First-principles data

| Formula | Space group | Case | Method | Remark | ΔQ in the one-dimensional configuration coordinate diagram (-1/-2) [amu^½ Å] | Largest atomic displacement between the -1 and -2 charge states [Å] |
|---|---|---|---|---|---|---|
| monoclinic hafnium oxide | P21/c, #14 | iridium-on-hafnium substitution (Ir_Hf), N↑ − N↓ equivalent to 0 μB at q = -1 and 1 μB at q = -2 | HISS | one charge is never the lowest (negative U) | 14.48 | 0.97 |